r2SCAN run on NdHf4N6 (Cmcm) (remark: 4f moments left out) finished: net moment = 0.00 μB per atom
HSE06 run on BaAg2GeS4 (I-42m) finished: net moment = 0.00 μB per atom
r2SCAN run on Bi6FeNb3O18 (bismuth iron niobium oxide) (P1, #1) finished: net moment = 0.00 μB per atom
r²SCAN+rVV10 run on NaBeAs (P63/mmc) finished: net moment = 0.00 μB per atom
r2SCAN run on W5CoB18 (tungsten cobalt boride) (P3m1, #156) finished: net moment = 0.00 μB per atom
r2SCAN run on Eu-Ni-In compound EuNiIn5 (P4/mmm, #123) finished: net moment = 0.00 μB per atom
r2SCAN run on LaPd6Sb4 (lanthanum palladium antimonide) (P-6m2, #187) finished: net moment = 0.00 μB per atom
r²SCAN+rVV10 run on La2GdO3 (lanthanum gadolinium oxide) (P-3m1, #164) finished: net moment = 0.00 μB per atom
r2SCAN run on ordered Mg0.4Zn0.6Se0.2S0.8 (Imm2, #44) finished: net moment = 0.00 μB per atom
r²SCAN+rVV10 run on Na3AuSe2 (R-3c) finished: net moment = 0.00 μB per atom
r²SCAN+rVV10 run on ordered Hf1.5Zr0.5C (R-3m, #166) finished: net moment = 0.00 μB per atom
r²SCAN+U run on PbMg7Mo16O32 (lead magnesium molybdenum oxide) (I-42m, #121) finished: net moment = 0.00 μB per atom
r2SCAN run on Li4Pr3Ge4 (lithium praseodymium germanide) (Immm, #71) (remark: 4f moments left out) finished: net moment = 0.00 μB per atom
r²SCAN+rVV10 run on SrZr3N4 (Pm-3m) finished: net moment = 0.00 μB per atom
r²SCAN+rVV10 run on Na-Tl-Bi compound NaTlBi (C2/m, #12) finished: net moment = 0.00 μB per atom
r2SCAN run on W-Mn-Pt compound WMnPt6 (P4/mmm, #123) finished: net moment = 0.49 μB per atom